compound; symmetry; method; remark; result; experiment
Li3Mn2Cr2O8; P-1; r2SCAN+U; -; "dNN(Mn–O) 1.88 Å; dNN(Cr–O) 1.99 Å; dNN(Li–O) 2.02 Å"; -
C₄H₄N₆S₄Zn; P2₁2₁2₁; r2SCAN+rVV10; -; ΔHf -0.02 eV atom⁻¹; -
WZ gallium(III) arsenide; -; r2SCAN + SOC; -; r2SCAN gap with SOC 0.86 eV; GaAs (phase not stated): band gap 1.43 eV (low-temperature grown)
MgAg₆; R3̄m; DFT (r2SCAN); elastically unstable; "single-crystal elastic constant C11 145 GPa; single-crystal elastic constant C12 75.6 GPa; single-crystal elastic constant C13 55.8 GPa; single-crystal elastic constant C33 167 GPa; single-crystal elastic constant C44 15.2 GPa; single-crystal elastic constant C14 27.6 GPa"; -
hafnium trisulphide; P2₁/m; hybrid DFT (HSE06); -; calculated VBM–CBM gap 1.97 eV; optical gap 2.8 eV (ZrSe3 type, optical absorption)
PrAgOSe; P4/nmm; DFT (r2SCAN); -; ΔHf -2.11 eV atom⁻¹; -
La₄PdAg; P4/mcc; DFT (r2SCAN); -; "d ln μ/d ln V of the magnetic moment μ 1.54; bulk modulus 41.7 GPa"; -
BaGa₄AmO₈; Imm2; DFT (r2SCAN); -; Am spin moment magnitude (with SOC) 5.92 Bohr magnetons; -
ZnAu₂F₈; C2/m; r2SCAN+rVV10; -; "mean Zn Bader volume 8.8 Å3; mean Au Bader volume 16.2 Å3; mean F Bader volume 13.3 Å3"; -
ordered ScHf₀.₅Ti₀.₅N₂; P2/m; DFT (r2SCAN); -; "partial DOS of Sc 3d states at EF per eV and Sc atom 0.26; partial DOS of Hf 5d states at EF per eV and Hf atom 0.31; partial DOS of Ti 3d states at EF per eV and Ti atom 1.01; partial DOS of N 2p states at EF per eV and N atom 0.084"; -
K₂ScCrSe₄; P2/m; r2SCAN+rVV10; -; "electron effective mass along b 0.63 m0; effective mass of electrons at an angle of 20° to the normal of the (100) plane 1.1 m0; electron effective mass at 13° from [101̄] 3.2 m0"; -
Ba₃Cu₂Al₇; R3̄m; DFT (r2SCAN); -; "optical dielectric constant (real part, 633 nm) -6.4; imaginary part of the dielectric function at 633 nm 21"; -
K₄NaMn₃Br₁₂; Im3̄m; r2SCAN+U+rVV10; -; m(Mn) 4.36 Bohr magnetons; -
RhPtCuAl; F4̄3m; DFT (r2SCAN); -; "single-crystal elastic constant C11 277 GPa; single-crystal elastic constant C12 187 GPa; single-crystal elastic constant C44 118 GPa"; -
FrPbSn; P4/nmm; DFT (r2SCAN); -; "CIE L* 67; CIELAB a* -4; b* (CIELAB color) -7; C* (CIELAB color) 8"; -
Nb₂Pd₈As; Immm; DFT (r2SCAN); -; "CIE L* 81; CIELAB a* 0.00; b* (CIELAB color) 2; C* (CIELAB color) 2"; -
Ir₂ZrAl; I4/mmm; DFT (r2SCAN); -; "mean Ir Bader volume 22.7 Å3; mean Zr Bader volume 11.4 Å3; mean Al Bader volume 6.3 Å3"; -
gallium orthophosphate; Cc; DFT (r2SCAN); -; electron effective mass m* 0.51 m0; -
ScCr2Ga4; I4/mmm; DFT (r2SCAN); -; "single-crystal elastic constant C11 168 GPa; single-crystal elastic constant C12 74.3 GPa; single-crystal elastic constant C13 40.2 GPa; single-crystal elastic constant C33 164 GPa; single-crystal elastic constant C44 57.4 GPa; single-crystal elastic constant C66 85.4 GPa"; -
Sc2Nb2C3; C2/m; DFT (r2SCAN); -; product of resistivity and electron mean free path along the least favourable axis 28.9 ×10⁻¹⁶ Ω m²; -
NaYAs₂O₇; C2; DFT (r2SCAN); -; "electric field gradient Vzz at Na 1.52 ×10²¹ V/m²; ηQ(Na) 0.43; Na quadrupolar coupling magnitude 3.82 MHz; highest ν_NQR(Na) 1.97 MHz; electric field gradient Vzz at Y 2.61 ×10²¹ V/m²; ηQ(Y) 0.11"; -
RbAuSe; Pmma; hybrid DFT (HSE06); -; calculated VBM–CBM gap 1.87 eV; -
C3H7NO5; P21/c; r2SCAN+rVV10; -; "electric field gradient Vzz at N -0.25 ×10²¹ V/m²; ηQ(N) 0.85; N quadrupolar coupling magnitude 0.125 MHz; highest ν_NQR(N) 0.121 MHz"; -
Ba₂NbO₃N; Cmcm; DFT (r2SCAN); -; "shear modulus of elasticity 56.3 GPa; elastic modulus 145 GPa; Poisson ratio 0.29; D_calc 6.23 g cm⁻³; bulk modulus 113 GPa; AU 0.45"; -